Computed values

PBE run on AlGaYN3 [Cm, monoclinic], point defect Sn(Al), 1-in-6 replacement finished: unit-cell parameter a = 5.899 Å, unit cell dimension b = 10.40 Å, c lattice constant = 5.243 Å, average distance from the dopant site to its 4 nearest neighbors = 2.082 Å, ΔV_atom/V_atom = 2.427 %
HSEsol run on W2Mo2Se7Te [P3m1] finished: calculated width of the largest electronic gap close to EF = 1.094 eV, calculated electronic gap between occupied and empty levels = 1.094 eV
LDA run on Mg2Zn4S3Se3 [P3m1], Al substituting for Zn (site 2 of 4), 1 in 12 (remark: doubtful: it includes the strain energy of another functional's geometry) finished: substitution energy = 0.79 eV
LDA run on gallium sesquioxide, (100) slab, with a thickness of about 12 Å finished: unit-cell parameter a = 3.020 Å, unit cell dimension b = 5.759 Å, average nearest-neighbor distance = 1.851 Å, vertical distance between the top and bottom atoms = 9.951 Å
PET-MAD-S 1.6 (machine-learned potential) run on NbTa [Cmmm, orthorhombic] finished: E_f = 0.00 eV/atom
r2SCAN run on SnSiGe2(11-20) surface [P3m1, trigonal], 6.2-Å-thick slab passivated with hydrogen finished: ionization potential = 5.17 eV
PBE run on NbTiO4 [Cmmm], (010) surface, 13.6 Å film finished: average nearest-neighbor distance = 1.958 Å, height difference between the highest and lowest nuclei in the film = 12.96 Å, minimum interatomic distance = 1.820 Å
HSEsol run on Al4SeS3 [P3m1, trigonal], point defect Cl(Se), 1-in-4 replacement finished: calculated electronic gap between occupied and empty levels = 0.000 eV